First-principles data

| compound | space group | theory | result |
|---|---|---|---|
| Sc2RhIn | P4/mmm | DFT (r2SCAN) | interband ε2 (0.5 eV) 36; interband ε2 (0.75 eV) 25; interband ε2 (1 eV) 24; interband ε2 (1.25 eV) 28; interband ε2 (1.5 eV) 23; interband ε2 (2 eV) 15 |
| Cu6AuGa2 | Immm | DFT (r2SCAN) | interband ε2 (3 eV) 8.3; interband ε2 (5 eV) 6.2 |
| LaScAgZn | F-43m | DFT (r2SCAN) | interband ε2 (3 eV) 13; interband ε2 (5 eV) 3.5 |
| CaYPd4Sn2 | P-6m2 | DFT (r2SCAN) | interband ε2 (3 eV) 7.8; interband ε2 (5 eV) 7.2 |
| Mg2IrAl3 | P63/mmc | DFT (r2SCAN) | interband ε2 (3 eV) 15; interband ε2 (5 eV) 8.7 |
| Ag5Au12Al2 | Immm | DFT (r2SCAN) | interband ε2 (0.5 eV) 148; interband ε2 (0.75 eV) 64; interband ε2 (1 eV) 32; interband ε2 (1.25 eV) 16; interband ε2 (1.5 eV) 9.5; interband ε2 (2 eV) 4.2 |
| Ni3Au2Sn2 | R-3m | DFT (r2SCAN) | interband ε2 (0.5 eV) 67; interband ε2 (0.75 eV) 41; interband ε2 (1 eV) 22; interband ε2 (1.25 eV) 23; interband ε2 (1.5 eV) 17; interband ε2 (2 eV) 12 |
| B2 ScAl | - | DFT (r2SCAN) | interband ε2 (3 eV) 13; interband ε2 (5 eV) 5.5 |
| IrAuSb4 | P21/c | DFT (r2SCAN) | interband ε2 (3 eV) 20; interband ε2 (5 eV) 9.3 |
| PtAuIn2 | P-3m1 | DFT (r2SCAN) | interband ε2 (3 eV) 10; interband ε2 (5 eV) 5.4 |
| PtRuO4 | Cmmm | DFT (r2SCAN) | interband ε2 (3 eV) 8.5; interband ε2 (5 eV) 5.5 |
| Mg6Ni2Sn | Immm | DFT (r2SCAN) | interband ε2 (3 eV) 13; interband ε2 (5 eV) 3.1 |
| Pt2Te | C2/m | DFT (r2SCAN) | interband ε2 (0.5 eV) 91; interband ε2 (0.75 eV) 70; interband ε2 (1 eV) 48; interband ε2 (1.25 eV) 33; interband ε2 (1.5 eV) 28; interband ε2 (2 eV) 21 |
| Ca4MgPd3 | I4/mcm | DFT (r2SCAN) | interband ε2 (0.5 eV) 90; interband ε2 (0.75 eV) 50; interband ε2 (1 eV) 32; interband ε2 (1.25 eV) 25; interband ε2 (1.5 eV) 20; interband ε2 (2 eV) 9.0 |
| Pd2RhTe6 | C2/m | r2SCAN+rVV10 | interband ε2 (3 eV) 10; interband ε2 (5 eV) 4.9 |
| SrCaRh2Zn | Imm2 | DFT (r2SCAN) | interband ε2 (3 eV) 11; interband ε2 (5 eV) 3.6 |
| Y3ScRh8 | R3m | DFT (r2SCAN) | interband ε2 (0.5 eV) 86; interband ε2 (0.75 eV) 70; interband ε2 (1 eV) 61; interband ε2 (1.25 eV) 48; interband ε2 (1.5 eV) 49; interband ε2 (2 eV) 29 |
| Mg2Pd2Zn3 | C2/m | DFT (r2SCAN) | interband ε2 (3 eV) 6.9; interband ε2 (5 eV) 3.8 |
| Sc2PtS | Cmcm | DFT (r2SCAN) | interband ε2 (0.5 eV) 52; interband ε2 (0.75 eV) 30; interband ε2 (1 eV) 11; interband ε2 (1.25 eV) 9.2; interband ε2 (1.5 eV) 8.5; interband ε2 (2 eV) 8.6 |
| TiNi4Ga | C2/m | DFT (r2SCAN) | interband ε2 (3 eV) 20; interband ε2 (5 eV) 8.0 |
| NiCu6Au | P4/mmm | DFT (r2SCAN) | interband ε2 (0.5 eV) 89; interband ε2 (0.75 eV) 88; interband ε2 (1 eV) 40; interband ε2 (1.25 eV) 26; interband ε2 (1.5 eV) 19; interband ε2 (2 eV) 14 |
| Ho6FeBi2 | P-62m | r2SCAN+rVV10 | interband ε2 (3 eV) 13; interband ε2 (5 eV) 8.0 |
| Mg4PdAg3 | P4/mmm | DFT (r2SCAN) | interband ε2 (3 eV) 4.8; interband ε2 (5 eV) 2.9 |
| Sr3Cu2Al7 | R-3m | DFT (r2SCAN) | interband ε2 (3 eV) 12; interband ε2 (5 eV) 4.9 |